Within rVV10, Ti$_2$PtSe$_6$ (C2/m, monoclinic) (pressure: 3 GPa) is found to have a volume per atom of 21.6 Å^3/atom.
Within HSE06, Sn$_3$GeO$_8$ (Immm, orthorhombic) (-1.6% (001) biaxial strain) is found to have a maximum first-shell bond length around oxygen of 2.080 angstrom and an out-of-plane strain ε$_⊥$ for the (001) orientation of 0.535 %.
Within r2SCAN+D3(BJ), C$_6$H$_4$BCl$_3$N$_2$Se (C2/m, monoclinic) (pressure: 3 GPa) (remark: doubtful) is found to have a hole effective mass (harmonic mean over directions) of 1.846 m0.
Ta$_2$MoPd$_9$ (P4/mmm, tetragonal) was studied in SevenNet-l3i5 (machine-learned potential), where its volume per atom equals 15.6 Å^3/atom.